formula; case; theory; Wiberg bond index of the W–O bond to the leaving group; net atomic charge of the tungsten centre from intrinsic atomic orbitals [e]; IAO partial charge of the leaving oxygen atom [e]
second transition state in the aqueous cleavage of the W-O bond of WO2(OH)-OWO2OH (a cluster model of WO3) by HO2⁻ (keeping its O-O bond); "3 further explicit waters, etchant at 1 mol/L, a path on which the metal first binds the new group; at this point: W-O breaks"; ωB97M-V/SMD//B3LYP-D4; 0.03; 2.09; -0.83